Yb3Si5 in contact with AlGaN2(0001); r2SCAN with HSE06 band edges (remark: this method failed its lab check); n-type Schottky barrier height 1.67 eV; p-type Schottky barrier height 2.52 eV
a-Nb0.6La0.4O2.1/GaN; r2SCAN with hybrid band edges (remark: a learned potential made the glass; this method failed a lab check: barrier for electrons); CBO (insulator relative to the semiconductor) 1.191 eV